DFT results

HSE06@PBE run on In6Se5S, free-standing 2D crystal finished: calculated smallest direct gap = 2.315 eV
PBEsol run on GeSi2 (Cm) finished: calculated smallest direct gap = 0.903 eV
PW91 run on Y3In2Al3N8 (Cm), (001)-plane biaxial strain: -2.4%, cell clamped out of plane finished: calculated smallest direct gap = 1.220 eV
HSEsol run on As5SbSe2Te7 (P3m1) finished: calculated smallest direct gap = 0.228 eV
PBEsol run on 4H-SiC, 6 GPa finished: calculated smallest direct gap = 3.257 eV; vs experimental value: SiC (3C, F-43m) at ambient pressure: smallest direct gap = 6.0 eV (298 K)
PBE+D3 run on NaCuH2S2 (Pccm), -0.5% biaxial strain in the (010) plane finished: calculated smallest direct gap = 1.650 eV
PW91 run on ordered Ge0.25Sn0.75O2 (Cmmm) finished: calculated smallest direct gap = 0.590 eV
HSE06 run on ordered W0.5Mo0.5O2 (P-6m2), -0.5% [1-100] uniaxial strain finished: calculated smallest direct gap = 2.055 eV